DFT results

| Compound | Symmetry | System | Method | Bond distance r_Ti–Cl (bond with the largest elongation, ε_tensile = 12.5%) [Å] | Bond distance r_Ti–Cl (bond with the largest elongation, ε_tensile = 15%) [Å] | Bond distance r_Ti–Cl (bond with the largest elongation, ε_tensile = 17.5%) [Å] | Bond distance r_Ti–Cl (bond with the largest elongation, ε_tensile = 20%) [Å] | Bond distance r_Ti–Cl (bond with the largest elongation, ε_tensile = 22.5%) [Å] |
|---|---|---|---|---|---|---|---|---|
| titanium nitride | Fm-3m | ordered alloy with Cl substituting for 1 of 8 N atoms, neutral Ti8N7Cl cell of symmetry Fm-3m, in tension along [100], other stresses relaxed | r²SCAN | 2.740 | 2.820 | 2.896 | 2.977 | 3.043 |